Calculated properties

Crystal; Case; Functional; Remark; (+2/0) charge transition level below the conduction band minimum, between the most stable site of each charge state [eV]
oxygen vacancy in 3:2:1 amorphous In-Ga-Zn oxide (In:Ga:Zn cation ratio); 174-atom model no. 6; HSE06 (relaxed in HSE06); "a learned potential made the glass; not checked against measurements; the RPA puts such levels lower in energy"; -0.27